| crystal | space group | expt. | method | result |
|---|---|---|---|---|
| (1 0 0) MgZnBr4 surface | Cmcm | - | r2SCAN | surface energy 0.13 J/m2 |
| iron vanadate | P-1 | FeVO4 (phase not stated): density = 3.65 g/cm³ (crystalline phase) | r2SCAN+U | density 4.73 g/cm³; energy above competing phases 31 meV/atom |
| Ra3Sn2O5S2 | I4/mmm | - | r2SCAN+rVV10 | volume 18.8 Å³/atom |
| Na2AlTaO5 | Pnma | - | r2SCAN | density 5.15 g/cm³; cohesive energy 5.94 eV/atom |
| (0001) MoRe4N3 surface | P6_3/mmc | - | r2SCAN | work function 5.76 eV |
| Mg2NbB6 | P6/mmm | - | r2SCAN | density 4.09 g/cm³; energy above competing phases -12 meV/atom; cohesive energy 5.64 eV/atom; states at Fermi level 0.16 per eV per atom |
| CdAu2SnS4 | C2/m | - | HSE06 | calculated band gap 0.95 eV |
| Tl4HfTiO6 | Amm2 | - | r2SCAN with independent particles and HSE06's gap, at long wavelengths | long-wave birefringence by independent particles 0.055; long-wave refractive index by independent particles 2.12 |